First-principles data

| crystal | space group | case | theory | remark | result |
|---|---|---|---|---|---|
| Rb2WOCl5 | I4mm | +1.5% uniaxial strain along [001], other dimensions held | PBEsol | - | mean density of states in a window of roughly ±0.2 eV centred on E$_F$ 0.414 states/eV per atom; energy difference ΔE with respect to the unstrained lattice 0.368 meV/atom; uniaxial tensile stress (negative in compression) 0.293 GPa |
| NbIr$_2$ | I4$_1$/amd | - | PBEsol | - | mean density of states in a window of roughly ±0.4 eV centred on E$_F$ 1.179 states/eV per atom; max. Γ phonon freq. (computed cell) 293.0 cm^-1 |
| AgGaSeTe | I2$_1$2$_1$2$_1$ | - | BEEF-vdW | - | theoretical direct gap E$_g$,dir 0.255 eV |
| ZrTi$_3$N$_4$O$_2$ | Amm2 | - | LDA | - | mean atomic volume 14.5 Å^3/atom |
| ZrTaSe$_3$Te | P3m1 | pressure: 4 GPa | HSE06 | - | theoretical E$_g$ 0.00 eV |
| GaB$_2$NAs$_2$ | P3m1 | - | r²SCAN0 | - | theoretical E$_g$ 1.62 eV |
| YMoN$_3$ | Cmcm | - | HSE06 | - | lowest Γ-point phonon frequency excluding acoustic modes (imaginary reported as negative) 94.96 cm^-1 |
| V$_2$SiSb$_3$ | P$\bar{4}$m2 | - | PBEsol | without LO-TO splitting | highest-frequency Γ mode without LO–TO splitting 347 cm^-1 |
| CaZnCN | P4/nmm | - | PBEsol | - | mean atomic volume 12.0 Å^3/atom |
| LiBaInSb$_2$ | I$\bar{4}$m2 | - | PBEsol | without LO-TO splitting | highest-frequency Γ mode without LO–TO splitting 283 cm^-1 |
| IrZn$_2$Ge | P6$_3$/mmc | - | r2SCAN | - | enthalpy of formation -0.27 eV atom⁻¹ |
| LaPdSi | P63/mmc | - | PET-MAD-S 1.6 (machine-learned potential) | - | mean atomic volume 22.3 Å^3/atom |